Computed values

According to r2SCAN+rVV10, V_O near the a-Al2O3/1L-WSe2 interface (4.8 Å into the amorphous Al2O3 from interface 1, at a site bonded to 3 Al) (remark: one site in one model; a metastable level in HSE06; includes a wider rearrangement of the stack; a lower structure may be missing; the same calculation in HSE06 missed its lab check) has an Et − EV (+2/+1, ML WSe2) of 1.41 eV.